a-InGaZnO₄ with interstitial O, site relaxing to an O–O peroxide dimer in the 0 charge state, with two Zn neighbors at 1.95 and 2.06 Å on one end, Ga at 1.90 Å and In at 2.32 Å on the other
functional: HSE06 hybrid DFT
remark: a learned potential made the glass; not checked against measurements, and a related check on crystals missed; a single hole may be bound too weakly; one site in one model
effective correlation energy U: -1.60 eV

cubic AlP, Hᵢ center, 1E20 defects/cc, defect charge +1, free-carrier scattering off
functional: r2SCAN + T-matrix and Boltzmann transport
remark: this method missed its lab check on dopants that give free carriers; the defect's scattering is probably a little low; rough, as an atom is too loosely held to be harmonic
lattice thermal conductivity at 200 K: 49.7 W/(m K)
lattice thermal conductivity at 400 K: 32.5 W/(m K)
lattice thermal conductivity at 600 K: 23.8 W/(m K)

gaseous FeI(CO)3, name: tricarbonyliodoiron
functional: ωB97M-V//ωB97X-D3(BJ)
remark: a ground state's spin is unsure; spin-contaminated
change in the anion's energy on relaxing from the neutral's geometry: -1.20 eV

amorphous InZnO_x (In/Zn = 1/5), O atom (bonded to 1 In and 2 Zn; 1.63 Å from the defect) at interstitial H (charge -1; as a hydroxyl; nearest metals Zn at 2.4 Å, Zn at 2.5 Å, In at 2.6 Å, Zn at 2.7 Å and In at 2.9 Å)
functional: r2SCAN meta-GGA
remark: not checked against measurements; a learned potential made the glass; it may ionize in a larger cell; metals trap two of the electrons, and in HSE06 such forms are almost never as stable as charge +1; without the cell's charged background, about 0.2 eV higher per unit of positive charge; with the core hole its sign may differ
initial-state O 1s binding-energy shift (relative to its element's mean in the defect-free film): -0.60 eV
initial-state O 1s binding-energy shift (relative to the same atom without the defect): -0.03 eV

clean NiAl(110), intact adsorbed TaF5, adsorption density 1.08 nm⁻²
functional: r2SCAN on r2SCAN+rVV10 geometries
work function with the adsorbate: 5.49 eV

an isolated pair of neutral Cr and Y atoms, lowest electronic state found, relative to the separate atoms
functional: scalar-relativistic ωB97M-V
remark: not checked against measurements
interaction energy (0.6 Å apart): 886.9 eV
interaction energy (0.7 Å apart): 523.3 eV
interaction energy (0.8 Å apart): 305.7 eV
interaction energy (0.9 Å apart): 180.9 eV
interaction energy (1 Å apart): 111.1 eV
interaction energy (1.1 Å apart): 68.17 eV

gas-phase reaction HfCp2Cl2 + cyclo[CH2SiH2CH2SiH2] → Hf(CH2SiH2CH2SiH2Cl)Cp2Cl, second reactant: a molecular model of a carbosilane ring of two Si; surface modeled: a low-k organosilicate
functional: ωB97X-D3(BJ)
Hirshfeld charge on the Hf in the product: 0.53 e
Hirshfeld charge on the Si at the reaction site in the product: 0.33 e

polar Pca2₁ phase of HfO₂ with 6.25 cat.% Er and compensating vacancies on 1.56% of O sites, unstressed, one Hf₃₀Er₂O₆₃ special quasi-random structure, single-domain, long axis labelled 1, positive 3 along the polarization relative to the fluorite parent phase
functional: GGA-PBEsol
remark: not checked against measurements
piezoelectric constant e33: -1.25 C/m²
piezoelectric constant e31: -1.31 C/m²
piezoelectric constant e32: -1.33 C/m²
piezoelectric constant e15: -0.19 C/m²
piezoelectric constant e24: 0.65 C/m²

F on O's site in amorphous In-Zn oxide (In:Zn = 1:1), at an O site originally bonded to Zn at 1.96 Å, In at 2.09 Å, In at 2.14 Å, Zn at 2.22 Å
functional: HISS
remark: a learned potential made the glass; not checked against measurements; one site in one model
reaction energy of filling the O vacancy (negative if favourable) (from ½F2, charge 0 when empty and +1 when filled, Fermi level at the conduction band minimum): -4.97 eV
reaction energy of filling the O vacancy (negative if favourable) (from ½F2, charge +2 when empty and +1 when filled, Fermi level at the conduction band minimum): -4.90 eV

gas-phase dissociative ionization e⁻ + Hf(OMe)4(OH2) → Hf(OMe)3(OH2)⁺ + OCH3 + 2 e⁻
functional: r2SCAN-D4//ωB97X-D3(BJ)
remark: not checked against measurements
thermochemical threshold energy at 0 K: 9.40 eV

otherwise H-covered Si(110), reaction AsH3(g) → AsH2* + H* (dissociative adsorption) at two bonded surface atoms (bare Si and bare Si), 1.25 nm² cell
functional: transition-state theory on HSE06-D3(BJ)//r2SCAN+rVV10
remark: r2SCAN+rVV10 missed its lab check on barriers
log10 of the rate of crossing the barrier in s⁻¹ (from the gas at 1 Torr, per free site, 1000 °C): 4.5
log10 of the rate constant of crossing the barrier in s⁻¹ (from the adsorbed state, 400 °C): 9.7
log10 of the rate constant of crossing the barrier in s⁻¹ (from the adsorbed state, 600 °C): 10.5
log10 of the rate constant of crossing the barrier in s⁻¹ (from the adsorbed state, 800 °C): 11.0
log10 of the rate constant of crossing the barrier in s⁻¹ (from the adsorbed state, 1000 °C): 11.3

monolayer SnSe in the SnS structure, with +4% biaxial strain applied, after relaxing an initially polar structure
functional: GGA-PBEsol
remark: not checked against measurements
lattice constant along the armchair axis: 4.406 Å
lattice constant along the zigzag axis: 4.407 Å
thickness between its outer atomic planes: 2.68 Å
polar displacement of the metals along the armchair axis: 0.302 Å
in-plane 2D polarization: 227 pC/m
effective charge of a metal atom over its polar displacement: 4.6 e

R3m InGaZnO₄ with 11.1% of the In atoms replaced by W (1.4×10²¹ cm⁻³), gallium and zinc occupying different crystal layers, neutral dopant superlattice, r2SCAN cell parameters of the undoped host, site symmetry m (C_s), SOC excluded
functional: LAK on r2SCAN geometries
remark: not checked against measurements; dopant states pin the Fermi level, so the carrier count is an estimate
Fermi level above the conduction band edge (undoped host with as many electrons in rigid bands): 0.750 eV
density of states at the Fermi level (undoped host with as many electrons in rigid bands): 1.1e+21 per eV per cm³

H₂O(aq) + Al(OH)₂(OAlF₂(H₂O))(H₂O)(aq) → AlF₂(OH)(H₂O)(aq) + Al(OH)₃(H₂O)(aq), undissociated species, c = 1 mol/L, pure H2O as implicit solvent only
functional: ωB97M-V/C-PCM//B3LYP-D4
remark: checked against only a few measurements
Gibbs energy of reaction at 25 °C: 44.2 kJ/mol

NH₂/NH-terminated amorphous Si₃N₄ (4.3 NH₂/nm², 4.3 NH/nm²), reaction N-H* + Ru(dmpd)2 → N-Ru(dmpd)* + Hdmpd (Ru(dmpd)2 = bis(2,4-dimethylpentadienyl)ruthenium) at a full inhibitor layer of acetylacetone (enol) (bound by Hacac + NH2* → C5H7O2* + NH3; 3.4 per nm²), less one molecule per cell,, A = 1.16 nm², P = 10 Pa
functional: transition-state theory on r2SCAN+rVV10
remark: not checked against measurements; a higher saddle may lie on the way; its edge-sharing tetrahedra may be unusually reactive; one patch of a glass that a learned potential made; the slab has a lower form; with estimated vibrations
log10 of the net rate per site in s⁻¹, ignoring competing reactions (150 °C): -24.6
log10 of the net rate per site in s⁻¹, ignoring competing reactions (250 °C): -20.1
log10 of the net rate per site in s⁻¹, ignoring competing reactions (350 °C): -17.0

surface dissociation step TiCl₄* + * → TiCl₃* + Cl* on N/Ti-terminated TiN(100)
functional: rev-vdW-DF2
Ti-Cl distance in the transition state (breaking bond): 3.87 Å
magnitude of the transition state's imaginary frequency (rigid slab): 52 cm-1
net Bader charge on the adsorbate in the transition state: -0.98 e
zero-point correction to the forward barrier: -0.02 eV